Task: estimate the CHGNet 0.3.0 (machine-learned potential) result for NbTaTiC3 (space group I4mm) (+1.6% biaxial strain in the (001) plane, other dimensions held).
Answer: energy difference ΔE with respect to the unstrained lattice 11.07 meV/atom and average in-plane stress (tensile positive) 9.584 GPa

Q: What does MACE-MPA-0 (machine-learned potential) give for Ni9FeMn2 (space group Cmmm) (-1% biaxial strain in the (001) plane)?
A: The energy difference ΔE with respect to the unstrained lattice is 2.137 meV/atom and the average in-plane stress (tensile positive) is -3.103 GPa.